Simulation summary

With r2SCAN ΔSCF on r2SCAN+rVV10 geometries, we obtain for a surface W atom (bonded to 10 W, and to 2 F of the adsorbate; 0.1 Å above the adsorbate-free surface's top heavy atom) beside reacted NF3 (split into N (on W) and 3 × F (on W)) on clean W(110) (coverage 0.88 × 10¹⁴ cm⁻²) (remark: its lab check passed, but had no case like this; other products may be lower) a W 4f7/2 core-level binding energy (CLBE, Fermi-level reference, aligned to one measured peak) of 31.63 eV, a ΔEB(W 4f7/2) relative to the substrate line of 0.23 eV, an initial-state contribution to the W 4f7/2 core-level shift relative to the substrate peak of 0.44 eV and a core-hole screening contribution to the W 4f7/2 BE shift relative to the substrate signal of -0.21 eV.